DFT results

diamond cubic silicon by revPBE (remark: doubtful: it includes the strain energy of another functional's geometry) → E − E_lonsdaleite -11.25 meV per atom
Ge (germanium) (space group Ia-3) by DFT-PBEsol (remark: doubtful: it includes the strain energy of another functional's geometry) → E − E_lonsdaleite 95.05 meV per atom